Calculated properties

According to LDA, the ZrGa2-type TiAl2 (010) surface (18.1 Å film) has a work function Φ of 4.16 eV.
At the PBE level, the HfTi4N5 (001) surface [#71] (15.3 Å film) shows a work function Φ of 3.04 eV.
At the PBEsol level, the (001) surface of Hf2NbN3 [Cmcm] (6.7 Å film) shows a work function Φ of 2.46 eV.
According to HSE03, Sb at the S position in a sheet of MoS2 (7.14% Sb) (remark: doubtful) has a work function Φ of 5.58 eV.
According to PBEsol, the Si2CGe (100) surface [#115] (12.2 Å film) has a work function Φ of 4.38 eV.
At the rev-vdW-DF2 level, In at the Ge position (next to 3 Se) in a sheet of Ge3SSeTe (1 in 12) (remark: doubtful) shows a work function Φ of 5.86 eV.
According to LDA, the Mg4AlSb (11-20) surface [#166] (7.0 Å film) has a work function Φ of 4.14 eV.
At the r2SCAN level, the FeTi2S4 (001) surface [#12] (15.0 Å film) (remark: doubtful) shows a work function Φ of 5.04 eV.